Calculated properties

K2CaMgAs2 in No. 115 by r²SCAN+rVV10 shifted to the HSE06 gap => refractive index at long wavelengths 2.47, electronic permittivity 6.08, refractive index at 589 nm 2.86, birefringence at long wavelengths 0.045, birefringence at 589 nm 0.134, onset of direct absorption at 1 per μm 2.08 eV
SrErCuS3 in No. 63 by r²SCAN shifted to the HSE06 gap => refractive index at long wavelengths 2.41, electronic permittivity 5.80, refractive index at 589 nm 2.54, birefringence at long wavelengths 0.075, birefringence at 589 nm 0.085, onset of direct absorption at 1 per μm 2.96 eV
C12H10Dy2O16 in No. 2 by r²SCAN+rVV10 shifted to the HSE06 gap => refractive index at long wavelengths 1.73, electronic permittivity 2.99, refractive index at 589 nm 1.76, birefringence at long wavelengths 0.193, birefringence at 589 nm 0.219, Abbe number 30
AgBiCl4 in C2/c by r²SCAN shifted to the HSE06 gap + spin-orbit coupling => refractive index at long wavelengths 2.09, electronic permittivity 4.37, refractive index at 589 nm 2.21, birefringence at long wavelengths 0.093, birefringence at 589 nm 0.142, Abbe number 11